[r²SCAN+rVV10] CN adsorbed on the hydroxylated (0001) surface of α-Al2O3, with 15.3 bridging OH groups per nm², adsorbed as the whole molecule, 0.73 per square nanometre: net charge of the adsorbed species by Bader partitioning = -0.34 e, VL shift upon adsorption = 0.83 eV, magnitude of the net Hirshfeld spin moment on the adsorbate = 0.60 μ_B
[RPBE-D3//r²SCAN+rVV10] SiCl4/a-SiO2 (4.1 F nm⁻²), adsorbed as the whole molecule, 0.69 per square nanometre (remark: not checked against measurements; one small patch, and a learned potential made the glass; the surface is metastable, as it has a lower form): adsorption energy E_ads (negative = exothermic) = -0.41 eV
[B3LYP-D4/C-PCM] fourth transition state in the aqueous cleavage of the Ge-O bond of Ge(OH)2F-OSiH3 (a cluster model of SiGe's oxide) by water, 3 further explicit waters, in pure water, associative path; at this point: Ge-O breaks: Ge–O_LG distance (LG: leaving group) = 2.612 Å, imaginary-mode frequency νi (magnitude) = 80 cm-1
[HSE06] silicon, nearest-neighbor Zn(Si)–F(i) pair, charge +1, spin 1, about Cs symmetry, nucleus: F with 1 Si at 1.64 Å and 1 Zn at 2.09 Å, part of the defect, 3.1 Å from the atom with the most spin (remark: the ground state is unsure; not fully relaxed; sensitive to the k-mesh; in a test radical the isotropic part was over 25% off the all-electron value): principal fluorine-19 hyperfine coupling closest to zero = -3.75 MHz, intermediate-magnitude principal value of the ¹⁹F hyperfine tensor = -7.42 MHz, ¹⁹F hyperfine A-tensor eigenvalue with the largest absolute value = -16.4 MHz, core spin-polarization component of the ¹⁹F isotropic HFCC = -7.41 MHz
[r²SCAN+rVV10] (Y, Al) co-substituted perovskite SrTiO3 (3 Y on Sr sites and 3 Al on Ti sites per 8 formula units), single stress-free SQS cell, P1 (remark: not checked against measurements): effective coordination number (ECoN) of Y = 8.3, largest deviation of Y from its ideal lattice site = 0.29 Å, average distance from Ti to its bonded neighbors = 1.947 Å, length of the shortest bond to any titanium atom = 1.874 Å, effective coordination number (ECoN) of Ti = 5.9, largest deviation of Ti from its ideal lattice site = 0.06 Å
[r²SCAN] NaCl (space group Fm-3m), (210) surface, 16.3 Å slab, relaxed in the 1×1 cell, cut between atomic planes 1.25 Å apart, with Na and Cl outermost on both sides, for the Cl atom 1.34 Å below the outermost atom: vertical shift from the bulk lattice site (positive towards the vacuum) = -0.04 Å, lateral displacement relative to the bulk-terminated position = 0.03 Å, q_Bader = -0.88 e, minimum Cl-Na distance = 2.653 Å
[r²SCAN+rVV10] Co:Hf0.5Zr0.5O2 in the non-polar Pbcn phase, with Co on 3.12% of cation sites and compensating V_O on 1.56% of O sites, fully relaxed, single Zr16Hf15CoO63 SQS (remark: not checked against measurements): energy relative to the polar orthorhombic Pca2_1 phase = 118.4 meV per formula unit
[optB88-vdW//rev-vdW-DF2] Mo(CO)6 + O → Mo(CO)5 + CO2 reaction with all species adsorbed on Mo(111) (remark: the same calculation in rev-vdW-DF2 missed its lab check; a lower minimum lies just before the saddle): transition-state energy relative to the separately adsorbed reactants = 1.34 eV
[optB88-vdW//rev-vdW-DF2] the reaction CH3N(CH3)CH2CHN(CH2)CH3* → CH3N(CH3)CH2CHN(CH)CH3* + H* on Al/Co-terminated CoAl(110) (remark: the same calculation in rev-vdW-DF2 missed its lab check): transition-state energy relative to the adsorbed reactant = 0.61 eV
[BEEF-vdW on rev-vdW-DF2 geometries] (001) face of bare monoclinic HfO2, ordered monolayer of the amine C8H19N (R-NH2 → RNH2*, R = octyl) (remark: this kind of calculation missed its lab check; at one density or more, includes a rearrangement of the surface): most favorable packing density by energy per molecule (2.53 or 3.79) = 2.53 molecules/nm²
[PBEsol + Boltzmann transport with a constant relaxation time] hexagonal PbTaSe2 (space group P-6m2), r2SCAN-relaxed structure (remark: the same calculation in r2SCAN missed its lab check on Hall coefficients for a constant mean free path; the lattice has imaginary phonons at 295 K in one or more functionals; a component's sign depends on the scattering that is assumed; so anisotropic that a polycrystal's value can lie far from the mean): ordinary Hall effect (OHE) coefficient in a weak a-axis magnetic field at 295 K (negative for electrons) = 1.63 ×10⁻¹⁰ m³/C, weak-field ordinary Hall constant at 295 K for a c-axis field (positive if hole-like) = -0.743 ×10⁻¹⁰ m³/C, direction-averaged ordinary low-field Hall coefficient RH at 295 K (negative for electrons) = 0.840 ×10⁻¹⁰ m³/C
[transition-state theory on r²SCAN+rVV10] clean (100)-oriented TiN surface, reaction Hf(NMe2)4 → C8H23HfN4* + H* (by C-H scission, on the surface's metal atoms; Hf(NMe2)4 = tetrakis(dimethylamido)hafnium) at a full inhibitor layer of pyridine (bound by pyridine → C5H4N* + ½ H2; 4.5 per nm²), less one molecule per cell,, 1.78 nm² surface unit cell, gas-phase pressure of 10 Pa (remark: not checked against measurements; a higher saddle may lie on the way; assumes that the H is carried off; its electronic state is in doubt; with estimated vibrations): log10(r_net / s⁻¹) per site at 150 °C, competing reactions neglected = -26.4, log10(r_net / s⁻¹) per site at 250 °C, competing reactions neglected = -22.8, log10(r_net / s⁻¹) per site at 350 °C, competing reactions neglected = -20.3
[r²SCAN-D4//ωB97X-D3(BJ)] gas-phase protolysis Pt(CH3)2(cod) + N2H4 → Pt(NH2NH)(CH3)(cod) + CH4, cod: 1,5-cyclooctadiene (remark: the same calculation in ωB97M-V missed its lab check on activation energies): activation enthalpy ΔH‡ at 298 K for the singlet pathway from isolated reactants = 128.3 kJ/mol
[PBEsol] Cs (space group Im-3m), r2SCAN structure: Fermi velocity averaged over the Fermi surface = 5.79 ×10⁵ m/s
[RPBE ΔSCF on r²SCAN+rVV10 geometries] Ru(0001), with a quarter layer of O in hcp hollows (2×2), C atom (bonded to H, 2 C and Hf; one of 10 alike) of intact adsorbed HfCp2Me2, coverage 0.99 per nm² (remark: its lab check passed, but had no case like this; at best metastable, as a reacted form is lower; the hole is probably overscreened in this small cell): Fermi-referenced C 1s XPS binding energy calibrated to a single measured peak = 285.29 eV
[r²SCAN ΔSCF on r²SCAN+rVV10 geometries] β-Si3N4(0001) with 6.0 Cl and 6.0 NH per nm², surface N atom (bonded to 3 Si; 1.7 Å below the surface's top heavy atom; one of 3 alike) (remark: its lab check passed, but had no case like this): N 1s core ionization energy (vacuum-level reference, calibrated using one measured peak) = 402.64 eV, N 1s core-level shift with respect to the substrate line = -0.02 eV, initial-state term of ΔEB(N 1s) relative to the substrate line = -0.25 eV, core-hole screening contribution to the N 1s BE shift relative to the substrate signal = 0.23 eV
[DD-PBE0 + transition-state theory with r²SCAN prefactors] interstitial H in amorphous InGaZnO4 (remark: a learned potential made the glass; the activation energy is too high, to judge by measurements): σ(Ea) of the defect diffusivity across samples, q = +1, T = 100–400 °C = 0.17 eV
[DD-RSH-CAM] 4H-SiC (space group P63mc), As on C's site, on the 2b site with 4 Si neighbours at a mean 1.88 Å (remark: this charge state isn't settled): As–Si nearest-neighbour bond length for charge +1 = 2.19 Å, off-centre displacement of the As atom at charge +1 = 0.01 Å, As–Si nearest-neighbour bond length for charge 0 = 2.20 Å, off-centre displacement of the As atom at charge 0 = 0.02 Å
[ωB97M-V//ωB97X-D3(BJ)] gaseous Os(OH)3, name: trihydroxoosmium: ground state multiplicity M = 2
[PBEsol on HSE06 geometries] HfO2/SiO2 on Si0.75Ge0.25(001) strained to Si, mean line of the regular O atoms inside the amorphous SiO2 on the channel's upper face in a stack (remark: one small model of the interface; the alloy is an ordered stand-in): standard deviation of the site-resolved initial-state O 1s XPS shifts = 0.16 eV
[r²SCAN] complex of added H and an N dangling bond (two Si nearest neighbors) in the vicinity of the Si4O5N2/Si(001) interface, 3.7 angstroms inside the Si4O5N2 (amorphous) from interface 2 (remark: one site in one model; a lower structure may be missing; not checked against measurements): binding energy (positive if bound) relative to interstitial H 4.3 Å into the amorphous Si4O5N2 (Fermi level at the VBM of Si) = 3.47 eV, binding energy (positive if bound) relative to interstitial H 4.3 Å into the amorphous Si4O5N2 (Fermi level at mid-gap of Si) = 3.27 eV, binding energy (positive if bound) relative to interstitial H 4.3 Å into the amorphous Si4O5N2 (Fermi level at the CBM of Si) = 2.51 eV
[HSE06] wurtzite GaN with zirconium substituted on 6.25% of cation sites and a compensating cation-vacancy concentration of 2.08% of cation sites, zero pressure, one Ga44Zr3N48 SQS, single-domain state (remark: not checked against measurements): e33 = 0.90 C/m², e31 = -0.38 C/m², e15 = -0.29 C/m², e31,f = -0.63 C/m²
[r²SCAN+rVV10] hydrogenated a-SiCN containing 21 atom % H (Si46N32C26H28 supercell), one CO molecule, static, min.-energy site, 1 cell, d(center–nearest atom) = 2.3 Å in pristine glass, min. contact d(O···H) = 2.40 Å (remark: the glass is a bond-switching model; bonds of the glass change; for the intact gas, which may also react with the glass; counted from a lower form of the glass): highest harmonic frequency from the guest-only partial Hessian = 2150 cm-1, harmonic vibrational frequency of the guest's 2nd highest mode with the glass atoms frozen = 160 cm-1, harmonic vibrational frequency of the guest's 3rd highest mode with the glass atoms frozen = 110 cm-1, 4th highest harmonic vibrational wavenumber of the guest in the rigid glass = 90 cm-1, 5th highest harmonic vibrational wavenumber of the guest in the rigid glass = 60 cm-1, 6th highest harmonic vibrational wavenumber of the guest in the rigid glass = 50 cm-1
[r²SCAN with spin–orbit coupling + Boltzmann transport with a constant mean free path] tetragonal LaPd2As2 (space group I4/mmm), r2SCAN-relaxed structure (remark: not checked against measurements): transverse orbital magnetoresistance Δρ/ρ at Bλ = 100 T nm (averaged over three axes) = 0.86 %, transverse orbital magnetoresistance Δρ/ρ at Bλ = 1000 T nm (averaged over three axes) = 22 %, relative resistivity change from orbital motion in a longitudinal magnetic field, averaged over three axes at Bℓ = 100 T nm = 0.51 %, relative resistivity change from orbital motion in a longitudinal magnetic field, averaged over three axes at Bℓ = 1000 T nm = 12 %
[CCSD(T)//ωB97X-D3(BJ)] gas-phase dissociative electron attachment e⁻ + AlMeCl → AlCl + CH3⁻ (remark: not checked against measurements): thermochemical threshold Eth(0 K) = 1.36 eV
[PBEsol] perovskite SrHfO3 with 2 Ga for Hf and 1 O vacancy in 8 formula units, lowest arrangement found, stress-free, space group Amm2, pseudocubic axes a ≤ b ≤ c (remark: the same calculation in r2SCAN+rVV10 missed its lab check; the cell is polar, so this may be a frozen ferroelectric's response; its symmetry isn't settled): frequency of the soft mode polarized along a = 71 cm-1, ω_soft (E ∥ b) = 71 cm-1, c-axis soft-mode frequency = 91 cm-1, relative weight of the soft mode in the phonon part of the permittivity (E ∥ a) = 0.13, ratio of the soft-mode dielectric strength to the ionic permittivity along b = 0.13, soft-mode fraction of the ionic dielectric constant along c = 0.11
[PBEsol (partly with r²SCAN force constants) + T-matrix and Boltzmann transport] aluminum nitride, Zn(i), 1e20 neutral defects per cm³ at 300 K, in the relaxation time approximation (remark: the same calculation in r2SCAN missed its lab check): frequency up to which the spectral thermal conductivity integrates to 50% of κ_lat = 4.1 THz, phonon MFP at 50% thermal conductivity accumulation = 100 nm
[HSE06] ferroelectric lithium niobate, As(i), Δμi = 0 for all elements, relative to the elemental phases (remark: a lower state may be missing; not checked against measurements): charge-state -1 formation energy (EF at the VB maximum) = 9.70 eV
[PBEsol ΔSCF on r²SCAN+rVV10 geometries] bare Rh(111), surface Rh atom (bonded to 9 Rh, and to O of the adsorbate; 0.1 Å above the adsorbate-free surface's top heavy atom) beside intact adsorbed acetic acid, coverage 1.01 per nm²: Fermi-referenced Rh 3d5/2 XPS binding energy calibrated to a single measured peak = 307.07 eV, Rh 3d5/2 core-level shift with respect to the substrate line = -0.14 eV
[scalar-relativistic r²SCAN] isolated system of one neutral phosphorus atom and one neutral lead atom, lowest state found, a positive value means Pb is the positive end of the dipole: dipole moment with the atoms 0.7 Å apart = -1.06 D, dipole moment with the atoms 0.8 Å apart = 1.31 D, dipole moment with the atoms 0.9 Å apart = 1.46 D, dipole moment with the atoms 1 Å apart = 1.14 D, dipole moment with the atoms 1.1 Å apart = 0.85 D, dipole moment with the atoms 1.2 Å apart = 0.66 D
[r²SCAN] germanium, Ag(Ge), total spin moment of 1 μB in the -2 charge state and 0 μB in the -3 charge state (remark: one charge would lose its carrier to a band; the carrier changes its orbital on the way; such barriers missed their lab check, and real ones can be far lower): Marcus electron-capture barrier, q = -2 = 0.28 eV, Marcus hole-capture barrier, q = -3 = 1.52 eV
[ωB97M-V//ωB97X-D3(BJ)] gaseous ZrCpMe⁻, quartet, anion of: (cyclopentadienyl)(methyl)zirconium (remark: a ground state's spin is unsure): E_elec(S = 1/2) − E_elec(S = 3/2) = -0.14 eV